TaPt2S4Te2 (space group C2/m) (+1.5% (001) biaxial strain) was studied in HSE06 (remark: doubtful: the run may have ended in a false, metastable or unconverged electronic or spin state), where its DOS within ~0.2 eV of EF equals 0.276 states/eV per atom.
Within HSE06, La2GaAl2Ge (space group P-6m2) is found to have a DOS within ~0.2 eV of EF of 0.345 states/eV per atom.
Within BEEF-vdW, Ag4Au5Mn (space group P2/m) (remark: not the ground state) is found to have a DOS within ~0.2 eV of EF of 0.325 states/eV per atom, a spin polarisation near the Fermi level of -22.93 % and a highest spin moment of any atom of 3.997 μB.
Within HSE03, TiCu2Al (space group P63/mmc) is found to have a DOS within ~0.2 eV of EF of 0.291 states/eV per atom.
Zr2FeRh (space group P4/mmm) was studied in mBEEF, where its DOS within ~0.2 eV of EF equals 0.586 states/eV per atom, its avg. Fermi velocity vF equals 4.322 10⁵ m/s, its spin polarisation near the Fermi level equals 34.33 % and its highest spin moment of any atom equals 1.715 μB.
Within vdW-DF-cx, La5Ag4Cd (space group P4/mmm) (+2% (001) biaxial strain) is found to have a DOS within ~0.2 eV of EF of 1.147 states/eV per atom.
Pb4HgTe5 (space group I4/mmm) was studied in TM (remark: doubtful: the average over energy may be far from the value at the Fermi level itself, and can even change the other way), where its DOS within ~0.2 eV of EF equals 0.162 states/eV per atom.
Ir4Ni3Ag (space group P-4m2) (lattice fixed to that of Co4Ni3Ag) was studied in r2SCAN-L, where its DOS within ~0.2 eV of EF equals 0.943 states/eV per atom.
Within r2SCAN, Mg5In (space group Amm2) is found to have a DOS within ~0.2 eV of EF of 0.399 states/eV per atom, a Hill shear modulus of 19.60 GPa, a Young's modulus E in the Hill approximation of 50.90 GPa, a VRH Poisson's ratio of 0.299, a longitudinal wave velocity of the polycrystalline aggregate of 4.857 km/s and an aggregate shear-wave velocity VS of 2.602 km/s.
Al2TaN3O (space group Immm) was studied in HSE06, where its DOS within ~0.2 eV of EF equals 0.087 states/eV per atom.
Within r2SCAN, Ti4CuNi (space group P4/mmm) (at 4 GPa) is found to have a DOS within ~0.2 eV of EF of 0.603 states/eV per atom.
Au3AgIn3Sb2 (space group I-4m2) (under biaxial strain of -3% in the (110) plane, other dimensions fixed) was studied in LDA, where its DOS within ~0.2 eV of EF equals 0.261 states/eV per atom.